crystal; space group; system; theory; work function [eV]
hexagonal Bi2 Tl1; P6/mmm, no. 191; (10-11) surface, terminated by Bi over Tl; r²SCAN+rVV10; 3.92
hexagonal Ba1 Hg1 Sn1; P63/mmc, no. 194; (10-11) surface, terminated by a half-occupied layer of Ba over Hg; r²SCAN; 2.58
cubic Au1 Li1 Sb1; F-43m, no. 216; (331) surface, terminated by Sb over Au; r²SCAN; 4.98
trigonal Sb2 Se1; P-3m1, no. 164; (0001) surface, terminated by Sb over Sb and Se; r²SCAN+rVV10; 4.57
orthorhombic Si11 Y8; Imm2, no. 44; (011) surface, terminated by Si over Si; r²SCAN; 4.14
FeNiP6; C2/m; (110) surface, ending in 2 P over FeNiP2; r²SCAN; 5.15
YCo2AsN; Cmcm; (112) surface, ending in CoAs over YCo; r²SCAN; 3.86
tetragonal Ba2 Lu1 O4; I4/mmm, no. 139; (101) surface, terminated by O over Ba; r²SCAN; 4.62
Y3Si4; Cmcm; (010) surface, ending in 2 Si over Y; r²SCAN; 3.52
orthorhombic Ag4 Ba3 Bi4; Immm, no. 71; (100) surface, terminated by Ag4 Ba3 Bi4 over Ag4 Ba3 Bi4; r²SCAN+rVV10; 3.52
orthorhombic Pd2 Se2 Y7; Imm2, no. 44; (011) surface, terminated by Y over Y and Se; r²SCAN; 2.81
monoclinic Mo1 P4; C2/c, no. 15; (110) surface, terminated by 2 P over P; r²SCAN; 5.26
Ti3Sn; Pm-3m; (110) surface, ending in 2 Ti over TiSn; r²SCAN; 3.45
hexagonal Ga1 Y1 Zn1; P63/mmc, no. 194; (10-10) surface, terminated by ZnGa over 2 Y; r²SCAN; 4.87
monoclinic Se4 Ti3; C2/m, no. 12; (110) surface, terminated by Se over Ti and Se; r²SCAN; 4.65
Nb5Sb4; I4/m; (110) surface, ending in Sb over Nb; r²SCAN; 4.18